With GGA-PBEsol, we obtain for W$_{2}$CSi in R$\bar{3}$m, no. 166 a formation enthalpy of 0.0 eV atom⁻¹.
With WC, we obtain for Hg$_{2}$Mg$_{3}$S$_{4}$Se in R3m, no. 160 (remark: doubtful: it includes the strain energy of another functional's geometry) a formation enthalpy of -0.9 eV atom⁻¹.
With r2SCAN+D3(BJ), we obtain for LiDyPCl in R3m, no. 160 (remark: doubtful: it includes the strain energy of another functional's geometry) a formation enthalpy of -1.7 eV atom⁻¹.
Calculations on Ge$_{2}$InGaS$_{5}$ in P3m1, no. 156 with GGA-PBE (remark: doubtful: it includes the strain energy of another functional's geometry) yield a formation enthalpy of -0.4 eV atom⁻¹.
Calculations on PbHg$_{2}$Zn$_{2}$S$_{5}$ in Imm2, no. 44 with GGA-PBEsol yield a formation enthalpy of -0.5 eV atom⁻¹.
Calculations on Ti3W3C5 in Cm with r2SCAN meta-GGA (remark: doubtful: it includes the strain energy of another functional's geometry) yield a formation enthalpy of -0.6 eV atom⁻¹.
With rev-vdW-DF2, we obtain for WMo$_{3}$Se$_{2}$Te$_{6}$ in P$\bar{6}$m2, no. 187 a formation enthalpy of -0.3 eV atom⁻¹.
With DFT-LDA, we obtain for AuSe$_{3}$ in P4/mmm, no. 123 a formation enthalpy of 0.0 eV atom⁻¹.
With PET-OMat-S (machine-learned potential), we obtain for Pb$_{2}$SbI in P3m1, no. 156 a formation enthalpy of -0.3 eV atom⁻¹.
With r2SCAN+D3(BJ), we obtain for InB$_{3}$N$_{3}$P in Pmm2, no. 25 a formation enthalpy of -0.2 eV atom⁻¹.
Calculations on Sc3B5Sb8 in P3m1 with PET-OMAD-S (machine-learned potential) (remark: doubtful: it includes the strain energy of another functional's geometry) yield a formation enthalpy of 0.2 eV atom⁻¹.
With GGA-PBE, we obtain for NaAuCl$_{2}$ in P4/mmm, no. 123 a formation enthalpy of -0.9 eV atom⁻¹.
Calculations on ZrHfN2 in P-6m2 with PET-OMat-S (machine-learned potential) yield a formation enthalpy of -1.8 eV atom⁻¹.
Calculations on ordered Ge$_{0.875}$Si$_{0.125}$ in P3m1, no. 156 with GGA-PBEsol yield a formation enthalpy of 0.0 eV atom⁻¹.
Calculations on Mg$_{6}$N$_{2}$PSb in P4/mmm, no. 123 with PBE+D3(BJ) (remark: doubtful: it includes the strain energy of another functional's geometry) yield a formation enthalpy of -0.8 eV atom⁻¹.
With MS2, we obtain for BaSrZr2O6 in Cmcm (remark: doubtful: it includes the strain energy of another functional's geometry) a formation enthalpy of -3.5 eV atom⁻¹.
With MACE-MPA-0+D3(BJ) (machine-learned potential), we obtain for ZnAl$_{2}$SnO$_{6}$ in P$\bar{3}$m1, no. 164 a formation enthalpy of -2.3 eV atom⁻¹.
With PET-OMat-S (machine-learned potential), we obtain for GdB$_{6}$ in Pm$\bar{3}$m, no. 221 a formation enthalpy of -0.5 eV atom⁻¹.
Calculations on Hg$_{6}$ZnSeTe$_{6}$ in R3m, no. 160 with GGA-PBEsol yield a formation enthalpy of -0.2 eV atom⁻¹.
Calculations on Ga4TeSe2S in Cm with GGA-PBE yield a formation enthalpy of -0.4 eV atom⁻¹.
Calculations on a sheet of Zr4Se4TeS3 with GGA-PBEsol yield a formation enthalpy of -1.3 eV atom⁻¹.
Calculations on Ba$_{2}$SnZrO$_{6}$ in P4/mmm, no. 123 with SevenNet-l3i5 (machine-learned potential) yield a formation enthalpy of -2.7 eV atom⁻¹.
Calculations on ordered PtS$_{0.5}$Se$_{0.5}$ in P$\bar{6}$m2, no. 187 with GGA-PBEsol yield a formation enthalpy of 0.0 eV atom⁻¹.
Calculations on Al$_{7}$Ge$_{2}$Si$_{7}$ in P3m1, no. 156 with r2SCAN+rVV10 (remark: doubtful: it includes the strain energy of another functional's geometry) yield a formation enthalpy of 0.3 eV atom⁻¹.
Calculations on Ni$_{3}$CuSn$_{2}$ in P$\bar{6}$m2, no. 187 with GGA-PBE yield a formation enthalpy of -0.1 eV atom⁻¹.
Calculations on c-HfO$_{2}$ with r2SCAN meta-GGA yield a formation enthalpy of -3.8 eV atom⁻¹. Experiment gives HfO2 (monoclinic, P21/c) a formation enthalpy of -1113 kJ/mol (298 K).
Calculations on HgZn5Te6 in Pm with DFT-LDA yield a formation enthalpy of -0.2 eV atom⁻¹.
With SevenNet-0 (machine-learned potential), we obtain for SrAl$_{2}$NbO$_{6}$ in R32, no. 155 a formation enthalpy of -2.7 eV atom⁻¹.
With PET-MAD-S 1.6 (machine-learned potential), we obtain for YAl$_{2}$N$_{3}$ in P$\bar{3}$m1, no. 164 a formation enthalpy of -1.4 eV atom⁻¹.
Calculations on AlBNAs in P$\bar{6}$m2, no. 187 with PET-OMat-S+D3(BJ) (machine-learned potential) yield a formation enthalpy of -0.1 eV atom⁻¹.
With GGA-PBE, we obtain for WSe$_{3}$ in P4/ncc, no. 130 a formation enthalpy of 0.0 eV atom⁻¹.
Calculations on CdSnO2 in P4mm with PBEsol+D3 yield a formation enthalpy of -1.1 eV atom⁻¹.